First-principles data

According to GGA-PBEsol, LaAuZnAs2 (P3m1) has a formation energy from the elements of -0.69 eV atom⁻¹. According to HSE12, Ga<sub>3</sub>GeCN<sub>3</sub> (Pm) (at a pressure of 4.5 GPa) has a calculated minimum direct energy gap of 3.816 eV. At the rVV10 level, Ge<sub>2</sub>TeSe<sub>4</sub>S<sub>2</sub> (C2) (-3% strain applied along the [010] axis) shows a lowest optical-branch frequency at the BZ center (negative for an imaginary mode) of 52.72 cm⁻¹. At the PET-OMat-S (machine-learned potential) level, cubic diamond (carbon) (-2.4% strain applied along the [111] axis) shows a strain-induced change in total energy of 12.39 meV per atom and a σ<sub>uniaxial</sub> (tensile > 0) of -29.59 GPa. According to HSE, AlWMo<sub>2</sub> (Fm-3m) has an elastic constant C<sub>44</sub> of 136.2 GPa, a Poisson's ratio from the Hill-averaged bulk and shear moduli of 0.359, a longitudinal sound velocity v<sub>l</sub> (polycrystalline) of 5.652 km/s, a v<sub>t</sub> (polycrystal) of 2.650 km/s and an elastic Debye temperature θ<sub>D</sub> of 358.3 K. At the MACE-MPA-0 (machine-learned potential) level, GaMgPO (Pca2<sub>1</sub>) shows a lowest optical-branch frequency at the BZ center (negative for an imaginary mode) of 76.01 cm⁻¹. At the r²SCAN level, Ti3Ta3C4Si2 (P3m1) shows a near-Fermi-level density of states (DOS, window half-width ≈ 0.4 eV) of 0.346 states/eV per atom. According to AM05, In<sub>4</sub>ZnAs<sub>4</sub>S (R3m) (remark: doubtful: it includes the strain energy of another functional's geometry) has a formation energy from the elements of -0.26 eV atom⁻¹.